DFT results

formula, space group, system, method, remark, result
rhombohedral Ge₂Mn₃, "R3̄m, rhombohedral", "(101̄1) slab, 4.2 Å film", DFT-PBEsol, doubtful, mean nearest-neighbour distance 2.363 Å; film thickness measured between the outermost atomic centers 3.520 Å; minimum distance between any two atoms 2.320 Å
monoclinic La₅Tl₃, "C2/c, monoclinic", "La_Tl[0] (next to 8 La and 2 Tl), 32-atom cell", DFT-HSE06, -, density of states within about 0.4 eV of the Fermi energy 0.764 states/eV per atom
tetragonal AgRh₂Si, "P4/mmm, tetragonal", "(110) slab, 8.1 Å film", optB86b-vdW, -, density of states within about 0.2 eV of the Fermi energy 0.754 states/eV per atom
tetragonal Al₆BaRh, "P4/mmm, tetragonal", "V_Rh[0], 32-atom cell, from the pure elements", PET-MAD-S 1.6 (machine-learned potential), -, E_f 3.55 eV
tetragonal InPt₈, "I4/mmm, tetragonal", "(100) slab, 4.2 Å film", DFT-PBEsol, -, surface energy σ 2.40 J m⁻²
rhombohedral Au₆CoGa₆Ni₂, "R3, rhombohedral", -, PET-OMat-S (machine-learned potential), -, E_f -0.14 eV per atom
tetragonal B₂BaIrRh, "I4̄m2, tetragonal", -, DFT-HSE06, -, density of states within about 0.2 eV of the Fermi energy 0.159 states/eV per atom
cubic ordered Hf₀.₅Zr₀.₅Zn₂, "F4̄3m, cubic", "Ti_Hf, 1 in 4", r2SCAN+rVV10, -, substitution energy E_sub -1.02 eV